Calculations on Si4Ge3C (space group P-43m) with HSE06 (remark: doubtful) yield a calculated band gap of 0.3 eV.

Calculations on infinite-layer LaNiO2 (under biaxial strain of -3% in the (100) plane, other dimensions fixed) with SevenNet-0 (machine-learned potential) (remark: without LO-TO splitting) yield a highest zone-center phonon frequency of 507 cm⁻¹.